With HSE, we obtain for ScNaCs2H6 (Fm-3m) a unit cell dimension a of 9.018 Å, a volumetric mass density of 3.078 g/cc, an average distance from each atom to its closest neighbor of 2.302 Å and a minimum interatomic distance of 2.020 Å.

Calculations on Pb at the Al position (site 3 of 3) in Al5Cu (P-3m1) (1 out of 20) with r²SCAN yield a unit cell dimension a of 2.863 Å, a lattice parameter c of 13.29 Å, an avg. dopant–NN distance (12 neighbors) of 2.880 Å and a per-atom volume change ΔV/V_0 of 4.405 %.

Calculations on Si at the Al position (next to 5 Al, 2 Rh and 2 Ti) in Al8CuRhTi2 (P4/mmm) (1 out of 16) with r²SCAN yield a unit cell dimension a of 4.138 Å, a lattice parameter c of 12.34 Å, an avg. dopant–NN distance (9 neighbors) of 2.687 Å and a per-atom volume change ΔV/V_0 of -1.095 %.

Calculations on Ge at the B position in lithium tetracyanoborate (P-43m) (1 out of 4) with r²SCAN yield a unit cell dimension a of 5.576 Å, an avg. dopant–NN distance (4 neighbors) of 1.893 Å and a per-atom volume change ΔV/V_0 of 4.806 %.

With r²SCAN, we obtain for ScSbTe (I4/mmm) a unit cell dimension a of 4.171 Å and a lattice parameter c of 17.79 Å.

Calculations on As at the Sn position in SnIrLa (P31m) (1 out of 9) with r²SCAN yield a unit cell dimension a of 7.506 Å, a lattice parameter c of 4.204 Å, an avg. dopant–NN distance (12 neighbors) of 3.145 Å and a per-atom volume change ΔV/V_0 of -1.088 %.

Calculations on SnZnRhRu (F-43m) with r²SCAN yield a unit cell dimension a of 6.196 Å.

Calculations on K substituting for Rb in Rb2NaHoF6 (Fm-3m) (1 in 6) with GGA-PBEsol (remark: doubtful: the cells may be in different spin or electronic states, so their differences needn't come from the stated change) yield a unit cell dimension a of 8.828 Å, an avg. dopant–NN distance (12 neighbors) of 3.113 Å and a per-atom volume change ΔV/V_0 of -0.323 %.

Calculations on Hf5NbIn2 (I4/mmm) with r²SCAN yield a unit cell dimension a of 4.369 Å, a lattice parameter c of 18.11 Å, a volumetric mass density of 11.67 g/cc, an average distance from each atom to its closest neighbor of 3.090 Å and a minimum interatomic distance of 3.090 Å.

Calculations on Br substituting for P in zinc-blende BP (F-43m) (1 in 27) with r²SCAN yield a unit cell dimension a of 4.554 Å, an avg. dopant–NN distance (4 neighbors) of 2.253 Å and a per-atom volume change ΔV/V_0 of 1.474 %.

With r²SCAN, we obtain for Zn at the Au position in AuCs4H3 (Pmmm) (1 out of 4) a unit cell dimension a of 4.365 Å, a length of lattice vector b of 6.580 Å, a lattice parameter c of 10.13 Å, an avg. dopant–NN distance (6 neighbors) of 3.261 Å and a per-atom volume change ΔV/V_0 of -2.703 %.

Calculations on Sn2NaKCl6 (R3) with GGA-PBEsol yield a unit cell dimension a of 7.467 Å and a lattice parameter c of 18.70 Å.